{"compound": "InAl2NP2", "space_group": "P3m1", "method": "vdW-DF-C09", "enthalpy of formation [eV per atom]": -0.36}
{"compound": "SrAuMnAs2", "space_group": "I-4m2", "method": "PET-OMat-S (machine-learned potential)", "enthalpy of formation [eV per atom]": -0.51}
{"compound": "WIrAl3", "space_group": "I4mm", "method": "DFT-PBE", "enthalpy of formation [eV per atom]": -0.32}
{"compound": "Ca2CuNiO6", "space_group": "P4/mmm", "method": "DFT-PBEsol", "enthalpy of formation [eV per atom]": -1.49}